formula, case, method, remark, total ionisation cross section σ_ion for 70 eV electrons [Å²], total ionisation cross section σ_ion for 100 eV electrons [Å²], total ionisation cross section σ_ion for 200 eV electrons [Å²], total ionisation cross section σ_ion for 500 eV electrons [Å²], total ionisation cross section σ_ion for 1000 eV electrons [Å²]
gaseous SiH(NSi2H6), name: (disilylamido)hydridosilicon, binary-encounter-Bethe (BEB) theory on G0W0 levels//ωB97X-D3(BJ), not checked against measurements, 14.7, 13.7, 10.2, 5.71, 3.39
gaseous IrH2Cl2, name: dichlorodihydridoiridium, binary-encounter-Bethe (BEB) theory on G0W0 levels//ωB97X-D3(BJ), not checked against measurements, 14.1, 13.6, 10.6, 6.18, 3.73
gaseous MoCl(OMe), name: chloro(methoxo)molybdenum, binary-encounter-Bethe (BEB) theory on G0W0 levels//ωB97X-D3(BJ), not checked against measurements, 14.3, 13.9, 11.1, 6.52, 3.95
gaseous WH4, name: tungsten tetrahydride, binary-encounter-Bethe (BEB) theory on G0W0 levels//ωB97X-D3(BJ), not checked against measurements, 7.95, 7.49, 5.71, 3.27, 1.96
gaseous MoFCl2, name: dichlorofluoromolybdenum, binary-encounter-Bethe (BEB) theory on G0W0 levels//ωB97X-D3(BJ), not checked against measurements, 12.7, 12.5, 10.0, 5.99, 3.65
gaseous BMe2(NHMe), name: dimethyl(methylamino)borane, binary-encounter-Bethe (BEB) theory on G0W0 levels//ωB97X-D3(BJ), not checked against measurements, 14.1, 13.7, 10.7, 6.25, 3.78
gaseous WOBr, name: bromooxotungsten, binary-encounter-Bethe (BEB) theory on G0W0 levels//ωB97X-D3(BJ), not checked against measurements, 11.0, 10.6, 8.31, 4.87, 2.95
gaseous ZnCl(NEt2), name: chloro(diethylamido)zinc, binary-encounter-Bethe (BEB) theory on G0W0 levels//ωB97X-D3(BJ), not checked against measurements, 20.0, 19.7, 16.1, 9.80, 6.08
gaseous MgCp(OSiMe3), name: (cyclopentadienyl)(trimethylsiloxo)magnesium, binary-encounter-Bethe (BEB) theory on Hartree-Fock orbitals with an ωB97M-V threshold, not checked against measurements, 26.1, 25.3, 19.9, 11.6, 7.01
gaseous MoH5, name: molybdenum pentahydride, binary-encounter-Bethe (BEB) theory on G0W0 levels//ωB97X-D3(BJ), not checked against measurements, 8.36, 7.93, 6.12, 3.52, 2.12
gaseous Sb(OEt)3, name: triethoxoantimony, binary-encounter-Bethe (BEB) theory on G0W0 levels//ωB97X-D3(BJ), not checked against measurements, 27.2, 26.7, 21.4, 12.7, 7.71
gaseous TeCl(NEt2), name: chloro(diethylamido)tellurium, binary-encounter-Bethe (BEB) theory on Hartree-Fock orbitals with an ωB97M-V threshold, not checked against measurements, 20.5, 19.7, 15.3, 8.83, 5.31
gaseous SI, name: sulfur monoiodide, binary-encounter-Bethe (BEB) theory on G0W0 levels//ωB97X-D3(BJ), not checked against measurements, 9.22, 8.43, 6.12, 3.35, 1.97
gaseous PtI3, name: platinum triiodide, binary-encounter-Bethe (BEB) theory on G0W0 levels//ωB97X-D3(BJ), not checked against measurements, 22.9, 21.3, 15.9, 8.93, 5.31